We ran r2SCAN on CaMg5S6 (space group C2/m, monoclinic) and found that its electron Frohlich coupling is 1.59, its electron polaron binding is 76 meV, its electron polaron mass is 0.60 m_e, its hole Frohlich coupling is 2.46, its hole polaron binding is 120 meV and its hole polaron mass is 1.7 m_e.
We ran r2SCAN on Y2VO4(AsO4) (space group I-4m2, tetragonal) and found that its electron Frohlich coupling is 3.95, its electron polaron binding is 276 meV, its electron polaron mass is 5.8 m_e, its hole Frohlich coupling is 5.66 and its mean longitudinal polar phonon is 66 meV.
When Tl5Se2I (space group I4/mcm, tetragonal) is calculated with r2SCAN+rVV10 and r2SCAN, the electron Frohlich coupling is 0.872, the electron polaron binding is 13 meV, the electron polaron mass is 0.26 m_e, the hole Frohlich coupling is 1.06, the hole polaron binding is 16 meV and the hole polaron mass is 0.36 m_e.
When PrCuO2 (space group R-3m, rhombohedral) is calculated with r2SCAN, the electron Frohlich coupling is 1.90, the electron polaron binding is 89 meV, the electron polaron mass is 0.94 m_e, the hole Frohlich coupling is 3.26, the hole polaron binding is 154 meV and the hole polaron mass is 4.4 m_e.